Computed values

We ran HSE06 hybrid DFT on the V_O⁰ defect (site 3 of 3) in beta-nickel pyrophosphate (33-atom supercell, elemental reference states) (remark: not the ground state) and found that its E_f is 4.3 eV.
When a neutral Pb vacancy in RbPb2Br5 (I4/mcm) (32-atom cell, from the pure elements) is calculated with N12 (remark: doubtful: it includes the strain energy of another functional's geometry), the E_f is 3.3 eV.
When the V_Ag⁰ defect in orthorhombic Y5Pd2Ag (Fmmm, no. 69) (32-atom supercell, elemental reference states) is calculated with MS1 (remark: doubtful: it includes the strain energy of another functional's geometry), the E_f is 1.8 eV.
When a neutral Mn vacancy in Cr5MnSi2 (P-4m2) (32-atom cell, from the pure elements) is calculated with HSE06 hybrid DFT (remark: doubtful: it includes the strain energy of another functional's geometry), the E_f is 0.9 eV.
We ran DFT (PBEsol) on the H_i⁰ defect in tetragonal Rh2PdZn3 (P4/mmm, no. 123) (24-atom supercell, elemental reference states) and found that its E_f is 0.1 eV.
When the Sn_i⁰ defect in trigonal ordered SnS1.5Te0.5 (P3m1, no. 156) (24-atom supercell, elemental reference states) is calculated with rev-vdW-DF2, the E_f is -0.3 eV.
When the Sb_As⁰ defect (site 1 of 2) in triclinic Y6Sb2As3Te (P-1, no. 2) (36-atom supercell, elemental reference states) is calculated with MACE-MPA-0 (machine-learned potential), the E_f is 1.0 eV.
When the V_Se⁰ defect (site 3 of 3) in triclinic CoCr2SSe3 (P1, no. 1) (28-atom supercell, elemental reference states) is calculated with DFT (PBEsol) (remark: doubtful), the E_f is 2.5 eV.
When the Se_S⁰ defect (site 1 of 6) in rhombohedral Cd4Hg3S6Se (R3m, no. 160) (42-atom supercell, elemental reference states) is calculated with r²SCAN+D3(BJ)-ATM, the E_f is 0.2 eV.
When the V_Ta⁰ defect (site 1 of 3) in monoclinic Ta5NbRu6 (C2/m, no. 12) (24-atom supercell, elemental reference states) is calculated with DFT (PBEsol), the E_f is 3.4 eV.
We ran r2SCAN meta-GGA on the H_i⁰ defect in hexagonal TiNb2Zn6 (P6/mmm, no. 191) (27-atom supercell, elemental reference states) and found that its E_f is 0.1 eV.
We ran DFT-LDA on the N_i⁰ defect in rhombohedral CaScS2 (R-3m, no. 166) (28-atom supercell, elemental reference states) (remark: doubtful: it includes the strain energy of another functional's geometry) and found that its E_f is -0.1 eV.
When the Ni_Co⁰ defect (site 1 of 3) in tetragonal La2Co3NiSi4 (P-4m2, no. 115) (30-atom supercell, elemental reference states) is calculated with SevenNet-l3i5 (machine-learned potential), the E_f is -0.1 eV.
We ran HSE06 hybrid DFT on the V_C⁰ defect (site 2 of 5) in rhombohedral Ti3TaWC5 (R3m, no. 160) (40-atom supercell, elemental reference states) (remark: doubtful: it includes the strain energy of another functional's geometry) and found that its E_f is 0.8 eV.
When the Mo_Ta⁰ defect in tetragonal Ta2NbMo3 (P4/mmm, no. 123) (24-atom supercell, elemental reference states) is calculated with N12, the E_f is 0.2 eV.
When a neutral O vacancy (site 4 of 8) in LaAlTa2O8 (Cm) (48-atom cell, from the pure elements) is calculated with MACE-MPA-0+D3(BJ) (machine-learned potential), the E_f is 5.6 eV.